According to r2SCAN+rVV10, the reaction Hf-N + HCl → Hf-Cl + H-N of one molecule with one Hf-N bond in a-Hf2Si2O5N2 (at one 2.55 Å bond picked as typical, with the attacked Hf bonded to 3 N and 3 O, and the leaving N to 2 Si and 2 Hf at angles of 94°, 97° and 132° to the bond) (remark: this method missed its lab check on reaction energies; a learned potential made the glass; other bonds change too; the search is unsure in glasses with a metal; the molecule falls apart with no barrier; the attacked bond doesn't fully break; includes a lasting rearrangement of the glass) has an energy change on reaction, starting from the free gas and the gas-free glass (negative when favoured) of -0.09 eV.
At the HSE06 on r2SCAN geometries level, an O atom (bonded to 2 In and 1 Zn; 3.34 Å from the defect) at an O vacancy holding two H (charge 0; as one H on metal and a hydroxyl; the missing O was bonded to 3 In; nearest metals In at 2.0 Å, In at 2.2 Å, In at 2.3 Å, Zn at 3.0 Å and In at 3.2 Å) in amorphous InGaZnO4 (remark: such values missed their lab check; a learned potential made the glass; includes a lasting rearrangement of the glass) shows a nuclear quadrupole coupling constant C_Q of ¹⁷O of 3.20 MHz.
According to r2SCAN, a Zn atom (bonded to 4 O; 3.97 Å from the defect) at interstitial H (charge -1; as a hydroxyl; nearest metals Zn at 2.4 Å, Zn at 2.5 Å, Ga at 2.6 Å, Zn at 2.7 Å and Ga at 3.2 Å) in amorphous Ga-Zn-O with Ga:Zn = 1:2 (remark: such values missed their lab check; a learned potential made the glass; the structure isn't a minimum in HSE06; metals trap two of the electrons, and in HSE06 such forms are almost never as stable as charge +1; includes a lasting rearrangement of the glass) has a ⁶⁷Zn quadrupole coupling C_Q (eQV_zz/h) of 17.2 MHz and an electric field gradient asymmetry parameter of 0.55.
According to r2SCAN on HSE06 geometries, Al on Ga's site next to Mg on Ga's site in beta-Ga2O3 (C2/m) (charge +1, spin 1, on the Ga site with 6 O at a mean 2.00 Å and the Ga site with 6 O at a mean 2.00 Å, about C1 symmetry, nucleus: O with 1 Ga at 1.93 Å, 1 Al at 2.00 Å and 1 Mg at 2.16 Å, 3.23 Å from the atom with the most spin) has a ¹⁷O nuclear quadrupole coupling e²Qq/h of -11.1 MHz and a Voronoi spin population of the atom of 0.725 electrons.